Relaxed structures from a DFT study of C substituting for Si at the coincidence interface of tetragonal MoSi2(110) with Ru(0001)

They can include metastable forms and reference structures, such as a clean host or a free molecule. Learned potentials proposed many of the starting structures, and made any amorphous part.

A slab (CMo42Ru76Si83), relaxed in r2SCAN with the first 40 atoms held:
202
Lattice="11.2827 3.9183 0 2.2264 11.755 0 0 0 32.8" pbc="T T F"
Ru 11.174 4.045 12.641
Ru 4.517 6.763 12.632
Ru 7.718 11.385 12.621
Ru 8.414 4.146 12.697
Ru 5.794 4.339 12.726
Ru 3.049 4.601 12.699
Ru 10.044 6.391 12.733
Ru 10.327 11.201 12.713
Ru 9.198 13.716 12.724
Ru 4.152 2.087 12.823
Ru 1.459 2.294 12.751
Ru 1.868 7.049 12.75
Ru 11.603 8.72 12.773
Ru 8.821 8.961 12.766
Ru 7.291 6.722 12.864
Ru 6.128 9.218 12.923
Ru 3.401 9.275 12.852
Ru 4.854 11.588 12.882
Ru 11.992 13.379 12.906
Si 9.343 4.796 14.847
Si 4.746 4.825 14.857
Si 2.537 6.048 14.893
Si 11.501 6.079 14.883
Si 4.74 10 14.894
Si 9.266 10.03 14.899
Si 9.257 12.56 14.854
Si 2.491 0.957 14.975
Mo 2.497 3.477 15.039
Mo 4.809 7.426 15.013
Si 2.464 8.647 14.961
Si 7.117 8.63 14.982
Mo 2.495 11.251 15.018
Mo 6.958 11.342 15.02
Mo 11.532 11.267 15.026
Si 4.84 2.19 15.078
Mo 7.038 3.479 15.077
Si 7.064 5.976 15.079
Mo 9.29 7.379 15.06
Si 11.446 14.008 15.076
Si 11.501 8.676 15.174
Ru 1.372 0.729 6.511
Ru 5.635 2.796 6.507
Ru 2.915 2.999 6.505
Ru 9.909 4.867 6.518
Ru 7.189 5.071 6.51
Ru 4.447 5.258 6.515
Ru 1.715 5.476 6.505
Ru 11.454 7.127 6.506
Ru 8.716 7.33 6.509
Ru 5.991 7.541 6.511
Ru 3.256 7.749 6.511
Ru 10.263 9.6 6.507
Ru 7.521 9.809 6.509
Ru 4.792 10.016 6.5
Ru 2.057 10.22 6.51
Ru 11.8 11.878 6.505
Ru 9.079 12.08 6.518
Ru 6.332 12.277 6.51
Ru 10.61 14.334 6.508
Ru 4.211 2.101 8.541
Ru 1.479 2.312 8.54
Ru 11.229 3.955 8.535
Ru 8.477 4.163 8.547
Ru 5.771 4.367 8.541
Ru 3.005 4.573 8.527
Ru 10.03 6.458 8.531
Ru 7.293 6.658 8.547
Ru 4.568 6.859 8.534
Ru 1.827 7.06 8.541
Ru 11.568 8.707 8.527
Ru 8.835 8.914 8.539
Ru 6.091 9.121 8.54
Ru 3.371 9.335 8.532
Ru 10.39 11.171 8.528
Ru 7.628 11.384 8.539
Ru 4.909 11.585 8.538
Ru 11.926 13.449 8.547
Ru 9.183 13.671 8.54
Ru 1.383 0.717 10.646
Ru 2.902 2.999 10.631
Ru 9.895 4.87 10.579
Ru 4.45 5.242 10.569
Ru 8.72 7.341 10.646
Ru 3.259 7.77 10.639
Ru 7.504 9.788 10.649
Ru 11.8 11.87 10.638
Ru 9.089 12.091 10.573
Ru 5.611 2.781 10.662
Ru 7.18 5.116 10.667
Ru 1.713 5.49 10.664
Ru 11.46 7.13 10.671
Ru 5.987 7.553 10.669
Ru 10.257 9.593 10.675
Ru 4.789 10.015 10.658
Ru 2.063 10.216 10.676
Ru 6.318 12.282 10.669
Ru 10.644 14.311 10.664
Si 3.641 4.119 17.245
Si 3.655 6.743 17.22
Si 5.895 8.041 17.247
Mo 3.636 9.337 17.248
Si 5.88 10.654 17.227
Si 10.404 10.654 17.244
Si 3.611 11.945 17.232
Si 12.649 11.949 17.246
Si 8.121 11.957 17.227
Mo 3.638 1.514 17.257
Si 1.382 2.815 17.256
Si 5.926 2.827 17.284
Si 8.167 4.116 17.252
Mo 1.395 5.432 17.264
Mo 5.893 5.432 17.269
Mo 10.424 5.419 17.272
Si 8.168 6.733 17.269
Si 10.382 8.025 17.3
Mo 8.138 9.358 17.253
Mo 10.392 13.243 17.262
Si 12.666 14.566 17.26
Si 4.766 2.155 19.522
Mo 2.519 3.466 19.524
Mo 7.035 3.466 19.526
Si 4.782 4.779 19.526
Si 9.301 4.776 19.523
Si 2.506 6.075 19.525
Si 7.014 6.072 19.517
Si 11.532 6.068 19.519
Mo 4.765 7.383 19.515
Mo 9.28 7.388 19.522
Si 2.514 8.695 19.505
Si 7.028 8.702 19.512
Si 11.552 8.697 19.524
Si 4.747 9.99 19.504
Si 9.261 9.994 19.517
Mo 2.496 11.298 19.516
Mo 7.009 11.308 19.515
Mo 11.528 11.3 19.52
Si 4.758 12.614 19.52
Si 9.273 12.613 19.522
Si 11.508 13.904 19.513
Mo 3.656 1.507 21.785
Si 1.4 2.818 21.786
Si 5.916 2.82 21.793
Si 3.643 4.117 21.794
Si 8.158 4.12 21.803
Mo 1.387 5.425 21.773
Mo 5.906 5.429 21.786
Mo 10.421 5.415 21.77
Si 3.642 6.739 21.775
Si 8.167 6.734 21.774
Si 5.882 8.031 21.772
Si 10.405 8.028 21.805
Mo 3.629 9.345 21.764
Mo 8.137 9.348 21.77
Si 5.892 10.651 21.774
Si 10.405 10.651 21.782
Si 8.13 11.948 21.786
Si 12.645 11.949 21.776
Si 3.616 11.952 21.775
Mo 10.388 13.262 21.78
Si 12.653 14.574 21.776
Mo 2.542 3.478 24.04
Mo 7.032 3.467 24.045
Mo 4.737 7.397 24.009
Mo 9.333 7.392 23.968
Si 2.495 8.701 24.039
Si 7.041 8.663 24.037
Si 4.731 9.999 24.048
Mo 2.489 11.301 23.996
Mo 7.008 11.291 24.038
Mo 11.514 11.297 24.019
Si 4.776 2.155 24.087
Si 4.805 4.807 24.076
Si 9.297 4.806 24.121
Si 2.492 6.077 24.059
Si 7.051 6.102 24.073
Si 11.534 6.066 24.071
Si 11.556 8.694 24.067
Si 9.251 9.957 24.066
Si 4.77 12.625 24.055
Si 9.268 12.611 24.071
Si 11.494 13.904 24.058
Mo 3.655 1.513 26.226
Mo 1.372 5.432 26.218
Mo 8.053 9.138 26.24
Mo 3.556 9.389 26.191
Si 3.589 11.958 26.229
Mo 10.363 13.23 26.219
Si 12.616 14.555 26.248
Si 1.421 2.83 26.284
Si 5.953 2.924 26.335
Si 3.637 4.138 26.329
Mo 10.488 5.352 26.259
Mo 6.052 5.64 26.255
Si 3.644 6.756 26.31
Si 10.375 7.974 26.265
Si 5.669 8.185 26.299
Si 10.385 10.596 26.273
Si 5.886 10.703 26.314
Si 8.091 11.849 26.325
Si 12.599 11.947 26.271
Si 8.168 4.081 26.37
C 7.232 7.258 26.698

A slab (CMo42Ru76Si83), relaxed in r2SCAN with the first 40 atoms held:
202
Lattice="11.2827 3.9183 0 2.2264 11.755 0 0 0 32.8" pbc="T T F"
Ru 11.174 4.045 12.641
Ru 4.517 6.763 12.632
Ru 7.718 11.385 12.621
Ru 8.414 4.146 12.697
Ru 5.794 4.339 12.726
Ru 3.049 4.601 12.699
Ru 10.044 6.391 12.733
Ru 10.327 11.201 12.713
Ru 9.198 13.716 12.724
Ru 4.152 2.087 12.823
Ru 1.459 2.294 12.751
Ru 1.868 7.049 12.75
Ru 11.603 8.72 12.773
Ru 8.821 8.961 12.766
Ru 7.291 6.722 12.864
Ru 6.128 9.218 12.923
Ru 3.401 9.275 12.852
Ru 4.854 11.588 12.882
Ru 11.992 13.379 12.906
Si 9.343 4.796 14.847
Si 4.746 4.825 14.857
Si 2.537 6.048 14.893
Si 11.501 6.079 14.883
Si 4.74 10 14.894
Si 9.266 10.03 14.899
Si 9.257 12.56 14.854
Si 2.491 0.957 14.975
Mo 2.497 3.477 15.039
Mo 4.809 7.426 15.013
Si 2.464 8.647 14.961
Si 7.117 8.63 14.982
Mo 2.495 11.251 15.018
Mo 6.958 11.342 15.02
Mo 11.532 11.267 15.026
Si 4.84 2.19 15.078
Mo 7.038 3.479 15.077
Si 7.064 5.976 15.079
Mo 9.29 7.379 15.06
Si 11.446 14.008 15.076
Si 11.501 8.676 15.174
Ru 1.372 0.729 6.511
Ru 5.635 2.796 6.507
Ru 2.914 2.999 6.505
Ru 9.909 4.867 6.518
Ru 7.189 5.071 6.51
Ru 4.447 5.258 6.515
Ru 1.715 5.476 6.504
Ru 11.454 7.127 6.506
Ru 8.716 7.33 6.509
Ru 5.991 7.542 6.511
Ru 3.256 7.749 6.511
Ru 10.263 9.6 6.507
Ru 7.521 9.809 6.509
Ru 4.792 10.016 6.5
Ru 2.057 10.22 6.51
Ru 11.8 11.878 6.505
Ru 9.079 12.08 6.518
Ru 6.332 12.277 6.51
Ru 10.61 14.334 6.508
Ru 4.211 2.101 8.541
Ru 1.479 2.312 8.54
Ru 11.229 3.955 8.535
Ru 8.477 4.163 8.547
Ru 5.771 4.367 8.541
Ru 3.005 4.573 8.527
Ru 10.03 6.458 8.531
Ru 7.293 6.657 8.547
Ru 4.568 6.859 8.534
Ru 1.827 7.06 8.541
Ru 11.568 8.707 8.527
Ru 8.835 8.914 8.539
Ru 6.091 9.121 8.54
Ru 3.371 9.335 8.532
Ru 10.39 11.171 8.528
Ru 7.628 11.384 8.539
Ru 4.909 11.586 8.538
Ru 11.926 13.449 8.547
Ru 9.183 13.671 8.54
Ru 1.383 0.716 10.646
Ru 2.902 2.999 10.631
Ru 9.895 4.87 10.58
Ru 4.45 5.242 10.569
Ru 8.72 7.341 10.645
Ru 3.259 7.77 10.64
Ru 7.504 9.788 10.649
Ru 11.8 11.869 10.638
Ru 9.089 12.091 10.574
Ru 5.611 2.781 10.662
Ru 7.18 5.116 10.667
Ru 1.713 5.489 10.664
Ru 11.46 7.13 10.671
Ru 5.987 7.553 10.669
Ru 10.257 9.593 10.675
Ru 4.789 10.015 10.657
Ru 2.063 10.216 10.676
Ru 6.318 12.282 10.669
Ru 10.644 14.311 10.664
Si 1.381 2.814 17.249
Si 3.643 4.12 17.24
Si 3.657 6.744 17.218
Si 5.897 8.04 17.249
Si 5.881 10.652 17.226
Si 10.405 10.655 17.243
Si 3.611 11.944 17.23
Si 12.65 11.95 17.245
Si 8.121 11.956 17.225
Mo 3.638 1.514 17.257
Si 5.927 2.828 17.28
Si 8.168 4.118 17.25
Mo 1.396 5.431 17.265
Mo 5.896 5.434 17.276
Mo 10.423 5.418 17.275
Si 8.169 6.734 17.271
Si 10.379 8.024 17.304
Mo 3.639 9.335 17.253
Mo 8.139 9.357 17.258
Mo 10.393 13.246 17.265
Si 12.668 14.566 17.259
Si 4.765 2.15 19.512
Mo 2.517 3.467 19.518
Mo 7.031 3.475 19.531
Si 4.782 4.78 19.516
Si 9.301 4.779 19.523
Si 2.505 6.078 19.519
Si 7.02 6.075 19.529
Si 11.533 6.068 19.514
Mo 4.772 7.375 19.529
Mo 9.278 7.385 19.54
Si 2.518 8.697 19.506
Si 7.031 8.699 19.518
Si 11.551 8.698 19.52
Si 4.751 9.989 19.506
Si 9.264 9.994 19.52
Mo 2.498 11.298 19.518
Mo 7.01 11.306 19.515
Mo 11.532 11.301 19.519
Si 4.757 12.61 19.514
Si 9.276 12.612 19.518
Si 11.512 13.905 19.511
Si 3.621 4.105 21.747
Mo 3.65 1.505 21.772
Si 1.391 2.814 21.776
Si 5.917 2.803 21.77
Si 8.167 4.12 21.789
Mo 1.389 5.426 21.77
Mo 10.425 5.427 21.771
Si 3.637 6.746 21.771
Si 5.895 8.039 21.784
Si 10.407 8.037 21.79
Mo 3.631 9.344 21.771
Mo 8.154 9.347 21.771
Si 5.895 10.65 21.778
Si 10.414 10.654 21.778
Si 3.617 11.95 21.781
Si 8.135 11.942 21.777
Si 12.65 11.958 21.774
Mo 10.394 13.264 21.771
Si 12.659 14.576 21.779
Mo 5.91 5.428 21.856
Si 8.166 6.737 21.867
Mo 2.509 3.454 24.019
Mo 7.035 3.462 24.002
Si 4.64 4.693 23.987
C 6.331 5.675 24.015
Mo 4.764 7.383 24.001
Mo 9.359 7.428 24.049
Mo 2.495 11.306 24.02
Mo 7.015 11.287 24.018
Mo 11.53 11.318 24.011
Si 4.775 2.126 24.059
Si 9.282 4.827 24.07
Si 2.482 6.09 24.058
Si 11.534 6.065 24.065
Si 2.518 8.697 24.053
Si 7.066 8.653 24.068
Si 11.55 8.704 24.067
Si 4.751 9.972 24.058
Si 9.268 9.996 24.062
Si 4.771 12.608 24.061
Si 9.278 12.621 24.054
Si 11.504 13.923 24.057
Mo 5.954 5.455 25.967
Mo 3.662 1.517 26.212
Mo 1.405 5.436 26.217
Mo 10.447 5.419 26.227
Mo 3.636 9.332 26.207
Mo 8.161 9.367 26.225
Mo 10.392 13.27 26.205
Si 1.425 2.83 26.289
Si 5.948 2.866 26.295
Si 3.65 4.118 26.31
Si 8.146 4.108 26.28
Si 3.708 6.736 26.296
Si 8.231 6.77 26.287
Si 5.877 8.028 26.277
Si 10.405 8.035 26.326
Si 5.918 10.668 26.293
Si 10.445 10.675 26.286
Si 3.612 11.93 26.293
Si 8.122 11.946 26.289
Si 12.629 11.955 26.277
Si 12.685 14.585 26.294
